DFT results

At the r2SCAN-D4//ωB97X-D3(BJ) level, the gas-phase dissociative electron attachment e⁻ + Ir(Me-amd)(C2H4)2 → Ir(Me-amd)(C2H4)⁻ + C2H4 (Me-amd: N,N'-dimethylacetamidinato) (remark: not checked against measurements) shows a 0 K thermochemical threshold energy of 1.31 eV.
According to B2GP-PLYP-D3(BJ)//ωB97X-D3(BJ), the gas-phase dissociative ionization e⁻ + AlClBr → AlBr + Cl⁺ + 2 e⁻ (remark: not checked against measurements) has a 0 K thermochemical threshold energy of 15.90 eV.
According to r2SCAN-D4//ωB97X-D3(BJ), the gas-phase dissociative electron attachment e⁻ + MgCl(NHtBu) → MgCl + NHtBu⁻ (remark: not checked against measurements) has a 0 K thermochemical threshold energy of 2.42 eV.
At the r2SCAN-D4//ωB97X-D3(BJ) level, the gas-phase dissociative ionization e⁻ + Hf(CF3)(OMe)3 → Hf(CF3)(OMe)2⁺ (rearranged) + OCH3 + 2 e⁻ (remark: not checked against measurements) shows a 0 K thermochemical threshold energy of 10.08 eV.
At the PBE0-D3(BJ)//ωB97X-D3(BJ) level, the gas-phase dissociative electron attachment e⁻ + GeH2Me → GeHMe + H⁻ (remark: not checked against measurements) shows a 0 K thermochemical threshold energy of 1.80 eV.
According to CCSD(T)//ωB97X-D3(BJ), the gas-phase dissociative electron attachment e⁻ + CHF2CF2 → CHF2CF + F⁻ (parent molecule: 1,1,2,2-tetrafluoroethyl radical) (remark: not checked against measurements) has a 0 K thermochemical threshold energy of 1.35 eV.
According to ωB97M-V//ωB97X-D3(BJ), the gas-phase dissociative ionization e⁻ + AlCl(OMe) → Al(OMe) + Cl⁺ + 2 e⁻ (remark: not checked against measurements) has a 0 K thermochemical threshold energy of 15.79 eV.
According to r2SCAN-D4//ωB97X-D3(BJ), the electron-attachment-induced cleavage of vapor-phase SiH(CF<sub>3</sub>) into neutral Si(CF<sub>3</sub>) and the atomic hydrogen anion (remark: not checked against measurements) has a 0 K thermochemical threshold energy of 2.44 eV.
According to ωB97M-V//ωB97X-D3(BJ), the gas-phase dissociative ionization e⁻ + XeF3 → XeF2 + F⁺ + 2 e⁻ (remark: not checked against measurements) has a 0 K thermochemical threshold energy of 17.62 eV.
According to B2GP-PLYP-D3(BJ)//ωB97X-D3(BJ), the gas-phase ion-pair formation e⁻ + SnH3(NMe2) → SnH3⁻ + NMe2⁺ + e⁻ (remark: not checked against measurements; a ground state's spin is unsure; the ion is taken intact, though it has a lower isomer) has a 0 K thermochemical threshold energy of 9.57 eV.
At the r2SCAN-D4//ωB97X-D3(BJ) level, ion-pair dissociation of gaseous Ti(SH) into Ti⁺ and SH⁻ by electron impact (remark: not checked against measurements) shows a 0 K thermochemical threshold energy of 7.81 eV.
According to PBE0-D3(BJ)//ωB97X-D3(BJ), the gas-phase electron–CFClBrI collision process yielding the CFBrI⁺ fragment ion, a neutral Cl atom and 2 free electrons has a 0 K thermochemical threshold energy of 10.91 eV.
According to ωB97M-V//ωB97X-D3(BJ), the CoCl<sub>2</sub> + H⁺ + 2e⁻ channel in the electron ionization of gas-phase CoHCl<sub>2</sub> (remark: not checked against measurements) has a 0 K thermochemical threshold energy of 14.54 eV.
At the r2SCAN-D4//ωB97X-D3(BJ) level, the gas-phase electron-impact dissociative ionization CF<sub>3</sub>CH<sub>2</sub> + e⁻ → CF<sub>3</sub>CH⁺ (rearranged) + H + 2e⁻ (parent molecule: 2,2,2-trifluoroethyl radical) (remark: not checked against measurements) shows a 0 K thermochemical threshold energy of 12.31 eV.
At the ωB97M-V//ωB97X-D3(BJ) level, gas-phase negative ion formation via e⁻ + TaH<sub>3</sub> → TaH<sub>2</sub>⁻ + H (remark: not checked against measurements; a ground state's spin is unsure) shows a 0 K thermochemical threshold energy of 2.30 eV.
According to B2GP-PLYP-D3(BJ)//ωB97X-D3(BJ), electron-impact ion-pair formation from gas-phase MnI(CO) producing MnI⁻ and CO⁺ (remark: not checked against measurements; spin-contaminated) has a 0 K thermochemical threshold energy of 12.78 eV.
At the ωB97M-V//ωB97X-D3(BJ) level, the gas-phase dissociative electron attachment e⁻ + PhOMe → C7H7O⁻ (SMILES [CH2]Oc1ccccc1) + H (parent molecule: anisole) (remark: not checked against measurements) shows a 0 K thermochemical threshold energy of 3.58 eV.
According to PBE0-D3(BJ)//ωB97X-D3(BJ), the gas-phase electron–NbFCl collision process yielding the NbF⁺ fragment ion, a neutral Cl atom and 2 free electrons (remark: not checked against measurements) has a 0 K thermochemical threshold energy of 12.43 eV.
According to r2SCAN-D4//ωB97X-D3(BJ), the gas-phase dissociative electron attachment e⁻ + Ru(acac)(CO)2 → Ru(acac)(CO)⁻ + CO (acac: acetylacetonato) (remark: not checked against measurements; a ground state's spin is unsure) has a 0 K thermochemical threshold energy of 1.31 eV.
At the B2GP-PLYP-D3(BJ)//ωB97X-D3(BJ) level, the gas-phase ion-pair formation e⁻ + Zr(vinyl)Cl3 → Zr(vinyl)Cl2⁺ + Cl⁻ + e⁻ (remark: not checked against measurements) shows a 0 K thermochemical threshold energy of 8.45 eV.
According to B2GP-PLYP-D3(BJ)//ωB97X-D3(BJ), the gas-phase dissociative electron attachment e⁻ + NiCpH → NiH + Cp⁻ (remark: not checked against measurements; spin-contaminated) has a 0 K thermochemical threshold energy of 1.29 eV.
According to ωB97M-V//ωB97X-D3(BJ), the gas-phase dissociative ionization e⁻ + SnF4(PMe3) → SnF4 + PMe3⁺ + 2 e⁻ (remark: not checked against measurements) has a 0 K thermochemical threshold energy of 9.18 eV.
According to ωB97M-V//ωB97X-D3(BJ), the dissociative (e,2e) ionization of gas-phase Pt(CO)<sub>4</sub> to CO⁺ and neutral Pt(CO)<sub>3</sub> (remark: not checked against measurements) has a 0 K thermochemical threshold energy of 14.80 eV.
At the B2GP-PLYP-D3(BJ)//ωB97X-D3(BJ) level, the gas-phase dissociative ionization e⁻ + BH2(tBu) → BH(tBu) + H⁺ + 2 e⁻ (remark: not checked against measurements) shows a 0 K thermochemical threshold energy of 17.96 eV.
At the ωB97M-V//ωB97X-D3(BJ) level, the gas-phase ion-pair formation e⁻ + SiH3(CH2tBu) → SiH2(CH2tBu)⁺ + H⁻ + e⁻ (remark: not checked against measurements) shows a 0 K thermochemical threshold energy of 9.78 eV.
According to PBE0-D3(BJ)//ωB97X-D3(BJ), the gas-phase ion-pair process e⁻ + SeCl(NCO) → SeCl⁺ + NCO⁻ + e⁻ (remark: not checked against measurements) has a 0 K thermochemical threshold energy of 8.37 eV.
According to r2SCAN-D4//ωB97X-D3(BJ), the gas-phase electron–MgCl(NCO) collision process yielding the Mg(NCO)⁺ fragment ion, a neutral Cl atom and 2 free electrons (remark: not checked against measurements) has a 0 K thermochemical threshold energy of 12.53 eV.
According to B2GP-PLYP-D3(BJ)//ωB97X-D3(BJ), the gas-phase dissociative ionization e⁻ + Ge(iPr)Cl3 → Ge(iPr)Cl2⁺ + Cl + 2 e⁻ (remark: not checked against measurements) has a 0 K thermochemical threshold energy of 11.41 eV.
At the ωB97M-V//ωB97X-D3(BJ) level, the gas-phase dissociative ionization e⁻ + AlH2(vinyl) → AlH(vinyl) + H⁺ + 2 e⁻ (remark: not checked against measurements) shows a 0 K thermochemical threshold energy of 17.15 eV.
According to CCSD(T)//ωB97X-D3(BJ), the gas-phase dissociative ionization e⁻ + GeMe2I → GeMe2⁺ + I + 2 e⁻ (remark: not checked against measurements) has a 0 K thermochemical threshold energy of 9.79 eV.
According to r2SCAN-D4//ωB97X-D3(BJ), the F⁻ + MoF<sub>2</sub>Cl<sub>3</sub>⁺ ion-pair channel of gas-phase MoF<sub>3</sub>Cl<sub>3</sub> under electron impact (remark: not checked against measurements) has a 0 K thermochemical threshold energy of 9.22 eV.
At the B2GP-PLYP-D3(BJ)//ωB97X-D3(BJ) level, the electron-attachment-induced cleavage of vapor-phase VOF into neutral VF and the atomic oxygen anion (remark: not checked against measurements) shows a 0 K thermochemical threshold energy of 5.25 eV.